Simulation summary

1. Co (P6<sub>3</sub>/mmc), interstitial phosphorus diffusion, ferromagnetic, transition state governing diffusion parallel to (001) (highest saddle), P bonded to 6 Co, relaxed Co host: RPBE (remark: rough, from a coarse k-mesh) relaxation volume ΔV<sub>rel</sub> 18.0 Å3
2. BN (F-43m), beryllium-vacancy pair (Be<sub>B</sub>–V<sub>N</sub>), minimum-energy configuration at every charge state: DD-r2SCAN (remark: not checked against measurements) defect relaxation volume in charge state +2 at E<sub>F</sub> = E<sub>VBM</sub> 6.0 Å3, relaxation volume ΔV<sub>rel</sub> of the +2 charge state, Fermi energy at the conduction band edge 7.2 Å3, strain derivative of the defect formation energy, dE_f/dε, for biaxial tension in the (001) plane, q = +2, E<sub>F</sub> at the VBM -243 meV/%, strain sensitivity of the defect formation energy under [110] uniaxial tensile stress, signed minimum over orientations (q = +2, Fermi level at VBM) -161 meV/%, maximum strain derivative of the defect formation energy over orientations, uniaxial tension along [110], charge state +2, Fermi level at the VBM -84 meV/%
3. MgO, titanium-hydrogen pair (Ti<sub>Mg</sub>–H<sub>i</sub>), minimum-energy configuration at every charge state: r²SCAN (remark: not checked against measurements) defect relaxation volume in charge state -1 at E<sub>F</sub> = E<sub>VBM</sub> 12.6 Å3, relaxation volume ΔV<sub>rel</sub> of the -1 charge state, Fermi energy at the conduction band edge 2.8 Å3
4. GaN, calcium-fluorine pair (Ca<sub>Ga</sub>–F<sub>i</sub>), minimum-energy configuration at every charge state: r²SCAN (remark: not checked against measurements) defect relaxation volume in charge state -2 at E<sub>F</sub> = E<sub>VBM</sub> 19.0 Å3, relaxation volume ΔV<sub>rel</sub> of the -2 charge state, Fermi energy at the conduction band edge 7.6 Å3, strain derivative of the defect formation energy, dE_f/dε, for biaxial tension in the (001) plane, q = -2, E<sub>F</sub> at the VBM -341 meV/%, strain sensitivity of the defect formation energy under [100] uniaxial tensile stress, signed minimum over orientations (q = -2, Fermi level at VBM) -124 meV/%, maximum strain derivative of the defect formation energy over orientations, uniaxial tension along [100], charge state -2, Fermi level at the VBM -98 meV/%
5. zinc-blende SiGe (F-43m), Fe on Si's site, an ordered alloy, in its lowest form at each charge: DD-r2SCAN (remark: not checked against measurements) defect relaxation volume in charge state -2 at E<sub>F</sub> = E<sub>VBM</sub> 3.9 Å3, relaxation volume ΔV<sub>rel</sub> of the -2 charge state, Fermi energy at the conduction band edge 9.2 Å3, min. slope of formation energy vs. (001) biaxial tensile strain across orientational variants of the defect, q = -2, E<sub>F</sub> = VBM -37 meV/%, maximum dE_f/dε over defect orientations for biaxial tensile strain in the (001) plane, q = -2, E<sub>F</sub> at the VBM -22 meV/%, strain sensitivity of the defect formation energy under [110] uniaxial tensile stress, signed minimum over orientations (q = -2, Fermi level at VBM) -18 meV/%, maximum strain derivative of the defect formation energy over orientations, uniaxial tension along [110], charge state -2, Fermi level at the VBM -11 meV/%
6. β-Ga2O3 (C2/m), N on O's site next to Sn on Ga's site, in its lowest form at each charge: HSE (remark: not checked against measurements) relaxation volume ΔV<sub>rel</sub> of the 0 charge state 8.9 Å3, rate of change of formation energy with (001) in-plane biaxial tensile strain at charge 0 -151 meV/%, strain derivative of the defect formation energy under uniaxial tension along [100], charge state 0 -40 meV/%
7. monoclinic HfO2 (P21/c), Lu on Hf's site next to Nb on Hf's site, in its lowest form at each charge: HSE (remark: not checked against measurements) defect relaxation volume in charge state +1 at E<sub>F</sub> = E<sub>VBM</sub> 1.7 Å3, relaxation volume ΔV<sub>rel</sub> of the +1 charge state, Fermi energy at the conduction band edge 1.7 Å3
8. GaAs, substitutional sodium on the gallium site, minimum-energy configuration at every charge state: r²SCAN (remark: the spin is unsure) relaxation volume ΔV<sub>rel</sub> of the 0 charge state 13.7 Å3, min. slope of formation energy vs. (001) biaxial tensile strain across orientational variants of the defect, charge 0 -97 meV/%, maximum dE_f/dε over defect orientations for biaxial tensile strain in the (001) plane, charge state 0 -58 meV/%, strain derivative of the defect formation energy for uniaxial stress along [110] (tensile strain positive), charge state 0, minimum over defect orientations -62 meV/%, dE_f/dε for uniaxial stress ∥ [110] (ε > 0 in tension, q = 0, max. over orientations) -29 meV/%
9. RuSi (Pm-3m), interstitial argon diffusion, in its equilibrium configuration Ar kicks out a host Si and occupies its site, at the rate-limiting transition state for 3D diffusion, Ar coordinated by 2 Si and 4 Ru, host Si displaced off-lattice: r²SCAN (remark: rough, from a coarse k-mesh) relaxation volume ΔV<sub>rel</sub> 34.1 Å3
10. cassiterite (SnO<sub>2</sub>), gallium-tantalum pair (Ga<sub>Sn</sub>–Ta<sub>Sn</sub>), minimum-energy configuration at every charge state: DD-r2SCAN (remark: not checked against measurements) defect relaxation volume in charge state +1 at E<sub>F</sub> = E<sub>VBM</sub> -5.0 Å3, relaxation volume ΔV<sub>rel</sub> of the +1 charge state, Fermi energy at the conduction band edge 3.7 Å3
11. diamond-cubic Ge (Fd-3m), Pt on Ge's site, in its lowest form at each charge: DD-r2SCAN defect relaxation volume in charge state +1 at E<sub>F</sub> = E<sub>VBM</sub> -0.4 Å3, relaxation volume ΔV<sub>rel</sub> of the +1 charge state, Fermi energy at the conduction band edge 7.4 Å3, min. slope of formation energy vs. (001) biaxial tensile strain across orientational variants of the defect, q = +1, E<sub>F</sub> = VBM -33 meV/%, maximum dE_f/dε over defect orientations for biaxial tensile strain in the (001) plane, q = +1, E<sub>F</sub> at the VBM 20 meV/%, strain sensitivity of the defect formation energy under [110] uniaxial tensile stress, signed minimum over orientations (q = +1, Fermi level at VBM) -58 meV/%, maximum strain derivative of the defect formation energy over orientations, uniaxial tension along [110], charge state +1, Fermi level at the VBM 25 meV/%
12. baddeleyite (ZrO<sub>2</sub>), substitutional molybdenum on the zirconium site, minimum-energy configuration at every charge state: DD-r2SCAN (remark: not checked against measurements) defect relaxation volume in charge state +2 at E<sub>F</sub> = E<sub>VBM</sub> -6.5 Å3, relaxation volume ΔV<sub>rel</sub> of the +2 charge state, Fermi energy at the conduction band edge -5.9 Å3, strain derivative of the defect formation energy, dE_f/dε, for biaxial tension in the (001) plane, q = +2, E<sub>F</sub> at the VBM 173 meV/%, ∂E<sub>form</sub>/∂ε for [100] uniaxial loading with free lateral relaxation, tensile strain positive, charge +2, Fermi energy at the VBM 115 meV/%